indium beta-alumina (InAl<sub>11</sub>O<sub>17</sub>), (0001) slab, top layer a half layer of InO, then Al by DFT-r2SCAN -> surface relaxation Δz of the outer O atoms (relative to the slab center, outward positive) 0.04 Å, surface relaxation Δz of the outer In atoms (relative to the slab center, outward positive) 2.00 Å
BaCu<sub>2</sub>O<sub>2</sub> [I4<sub>1</sub>/amd], (101) slab, top layer a half layer of Cu, then BaO by DFT-r2SCAN -> surface relaxation Δz of the outer Cu atoms (relative to the slab center, outward positive) -1.15 Å